Compound, Functional, Remark, Result
"lead hafnate/KTa₀.₇₅Nb₀.₂₅O₃ heterojunction, pseudomorphic on PbHfO₃(001)", a dielectric-dependent hybrid with spin–orbit coupling, this method failed a lab check: barrier for electrons, CBM of KTa₀.₇₅Nb₀.₂₅O₃ relative to PbHfO₃ -0.878 eV
MgS0.3125Te0.6875/Zn0.3125Mg0.6875Se0.3125Te0.6875 on MgS0.3125Te0.6875(110), HSE06 with spin–orbit coupling, -, CBM of Zn₀.₃₁₂₅Mg₀.₆₈₇₅Se₀.₃₁₂₅Te₀.₆₈₇₅ relative to MgS₀.₃₁₂₅Te₀.₆₈₇₅ -0.0714 eV; VBM of MgS₀.₃₁₂₅Te₀.₆₈₇₅ relative to Zn₀.₃₁₂₅Mg₀.₆₈₇₅Se₀.₃₁₂₅Te₀.₆₈₇₅ -0.225 eV; calculated band gap of MgS₀.₃₁₂₅Te₀.₆₈₇₅ 2.72 eV; calculated band gap of Zn₀.₃₁₂₅Mg₀.₆₈₇₅Se₀.₃₁₂₅Te₀.₆₈₇₅ 2.42 eV